r2SCAN predicts that europium(II) fluoride (P4/nmm) has a density of 7.06 g cm⁻³, an energy relative to the most stable decomposition products of 49 meV per atom and an atomisation energy per atom of 5.35 eV atom⁻¹. In the lab, EuF2 (cubic, Fm-3m) shows a density of 6.495 g/cm³.
r²SCAN+rVV10 predicts that Na2Ba2OTe2 (Pccm) has a density of 4.38 g cm⁻³, an energy relative to the most stable decomposition products of 74 meV per atom and an atomisation energy per atom of 3.92 eV atom⁻¹.
r²SCAN+rVV10 gives thallium perrhenate (C2/m) a density of 7.36 g cm⁻³ and an atomisation energy per atom of 5.27 eV atom⁻¹. Experimentally, TlReO4 (phase not stated) has a density of 6.89 g/cm³.
r²SCAN+rVV10 gives RbReF5 (P4/mmm) a density of 4.73 g cm⁻³, an energy relative to the most stable decomposition products of 65 meV per atom and an atomisation energy per atom of 4.46 eV atom⁻¹.
r2SCAN predicts that RbVN2 (I-42d) has a density of 4.00 g cm⁻³, an energy relative to the most stable decomposition products of -207 meV per atom and an atomisation energy per atom of 4.70 eV atom⁻¹.
r²SCAN+rVV10 predicts that CsRbO (Pnma) has a density of 5.15 g cm⁻³, an energy relative to the most stable decomposition products of 16 meV per atom and an atomisation energy per atom of 2.63 eV atom⁻¹.
PBEsol gives Pa2Ru3Si (R-3m) a density of 13.16 g cm⁻³ and a density of states at the Fermi level of 1.05 per eV per atom.
r²SCAN+U predicts that NiTe6O13 (R-3) has a density of 6.01 g cm⁻³ and an energy relative to the most stable decomposition products of 7 meV per atom.